According to PBEsol+U, Nb3TaCu4O12 (space group C2) (remark: doubtful: it includes the strain energy of another functional's geometry) has an alloy formation enthalpy from the C2/m parent compounds CuNbO3 and CuTaO3 of -1.567 meV/atom.